Simulation summary

With HSE, we obtain for tetragonal SrMo2Si2C [P4/mmm, tetragonal] a wavenumber of the lowest-lying optical phonon at the Brillouin zone centre (negative if imaginary) of 141.4 cm-1.
Calculations on monoclinic PbTaNbO6 [Cm, monoclinic] with HSE yield a calculated Eg of 3.90 eV.
With r2SCAN-L, we obtain for V2Sn [I4/mmm] (at 3 GPa) a volume per atom of 15.5 Å3/atom.
With r²SCAN, we obtain for tetragonal BaCaAg2Te2F2 [P4mm, tetragonal] (under 3 GPa pressure) (remark: without LO-TO splitting) a top zone-centre optical mode of 276 cm-1.
With WC, we obtain for Cd3ZnS4 [P-43m] (at 1.5 GPa) a volume per atom of 22.6 Å3/atom.
Calculations on rhombohedral CaMgSbCl [R-3m, rhombohedral] with PET-OMAD-S+D3(BJ) (machine-learned potential) yield a B0 of 46 GPa.
With HSE, we obtain for monoclinic Pt6CdAg3 [Pm, monoclinic] ((010) in-plane biaxial strain of +2.25%) a DOS within ~0.2 eV of EF of 0.424 states/eV per atom and an average in-plane stress (σxx + σyy)/2 (tensile > 0) of 6.912 GPa.
With GGA-PBEsol, we obtain for cubic Mo3Ir [Pm-3n, cubic] (-1% uniaxial deformation along [111]) a DOS within ~0.2 eV of EF of 1.104 states/eV per atom, a strain energy of 1.272 meV/atom and a uniaxial stress (tension positive) of -2.684 GPa.
With EAM (force field), we obtain for monoclinic Cu2Al [C2/m, monoclinic] (remark: doubtful: it relaxed to a cell whose proportions differ from the given one's by over 8%) a volume per atom of 13.5 Å3/atom.
With PET-OMat-S (machine-learned potential), we obtain for trigonal ordered ZnS0.25Te0.75 [P3m1, trigonal] a volume per atom of 27.2 Å3/atom.
Calculations on CaPbSSe [R3m] with PET-OMAD-S (machine-learned potential) yield a B0 of 51 GPa.
Calculations on cubic Rb2LuInI6 [Fm-3m, cubic] with GGA-PBEsol yield a mean high-frequency relative permittivity of 4.323, a direction-averaged n(0) of 2.079 and a refractive index difference ne − no of 0.000.
Calculations on orthorhombic BaSrSnS4 [Ama2, orthorhombic] with WC (remark: doubtful: it includes the strain energy of another functional's geometry) yield a Sr2SnS4–Ba2SnS4 mixing energy (Ama2 endmembers as reference) of -3.556 meV/atom.
Calculations on monoclinic SnBr3 [C2/m, monoclinic] with HSE06+D3 yield a calculated minimum direct band gap of 3.244 eV.
Calculations on tetragonal Na2MgCdAs2 [P-4m2, tetragonal] with HSEsol yield a calculated minimum direct band gap of 0.969 eV.
Calculations on hexagonal MoTaAlC [P-6m2, hexagonal] with r²SCAN yield a calculated density of 9.510 g/cm³, a mean nearest-neighbour (NN) spacing of 2.303 angstrom, an a-axis length of 3.060 angstrom, a cell length c of 13.61 angstrom and an average distance from the Mo site to its 3 nearest neighbors of 2.112 angstrom.
Calculations on NaCdAs [F-43m] with HSE yield a calculated Eg of 0.26 eV.
With GGA-PBEsol, we obtain for monoclinic TiRhAg [C2/c, monoclinic] a wavenumber of the lowest-lying optical phonon at the Brillouin zone centre (negative if imaginary) of 74.71 cm-1.
With mBEEF, we obtain for tetragonal Ca2Sn2SiP [P4mm, tetragonal] a formation energy of -0.45 eV atom⁻¹.
With r²SCAN, we obtain for fcc gold a DOS within ~0.2 eV of EF of 0.270 states/eV per atom, an average electron speed at the Fermi level of 14.27 10⁵ m/s, a polarization-averaged intraband plasma energy of 9.134 eV and a direction-averaged resistivity scaling figure of merit (ρ0λ) of 8.525 10⁻¹⁶ Ω m². In the lab, it shows a plasma energy of 8.9 eV (Drude fit with constant interband permittivity).
Calculations on monoclinic SnBrI3 [P21, monoclinic] with DFT-LDA (remark: doubtful) yield an electron effective mass of 0.48 mₑ.
With r2SCAN+D3(BJ), we obtain for trigonal ZrTi2Se6 [P-3m1, trigonal] (-3.6% uniaxial deformation along [1-100]) a volume per atom of 22.6 Å3/atom.
With HSE, we obtain for rhombohedral NaAg2InCl6 [R3, rhombohedral] ((0001) in-plane biaxial strain of -3%) a calculated Eg of 3.26 eV.
Calculations on ilmenite cadmium metastannate [R-3, rhombohedral] with r²SCAN (remark: without LO-TO splitting) yield a top zone-centre optical mode of 623 cm-1.